Task: estimate the r2SCAN+U+rVV10 result for As1 Cu1 O7 Tc1 [No. 2].
Answer: calculated electronic band gap 2.23 eV

Task: estimate the DFT-HSE06 result for Cr2 O7 Sr5 [No. 71].
Answer: calculated electronic band gap 2.46 eV